Calculated properties

crystal  space group  case  functional  remark  result
ZnInGaO4  R3m, no. 160  point defect Li_In  HSE06 hybrid DFT  this charge state isn't settled  distance from the Li atom to its nearest neighbour, O (charge +2) 1.84 Å; displacement of the Li atom from the lattice site (charge +2) 0.79 Å; distance from the Li atom to its nearest neighbour, O (charge +1) 1.89 Å; displacement of the Li atom from the lattice site (charge +1) 0.58 Å; distance from the Li atom to its nearest neighbour, O (charge -1) 2.00 Å; displacement of the Li atom from the lattice site (charge -1) 0.29 Å
baddeleyite-type HfO2  -  point defect Li_i  HSE06 hybrid DFT  this charge state isn't settled  distance from the Li atom to its nearest neighbour, O (charge -1) 1.87 Å
ZnO  -  point defect Li_i  HSE06 hybrid DFT  -  distance from the Li atom to its nearest neighbour, O (charge +1) 1.91 Å